Simulation summary

* Ag1 Se4 Te2 (P-1, triclinic): r2SCAN+rVV10 spectral reflectance R(λ) at 450 nm 58 %, spectral reflectance R(λ) at 550 nm 57 %, spectral reflectance R(λ) at 633 nm 54 %, spectral reflectance R(λ) at 650 nm 54 %
* Cr2 Mo3 V4 (C2/m, monoclinic): r2SCAN meta-GGA ε′(633 nm) 0.47, ε2 at 633 nm 31
* Hf4 N1 O1 (I41md, tetragonal): r2SCAN meta-GGA ΔEf -1.58 eV atom⁻¹
* Ba2 Hf1 Mn1 O6 (Fm-3m, cubic): r2SCAN+U magnetic moment per atom 0.00 μB/atom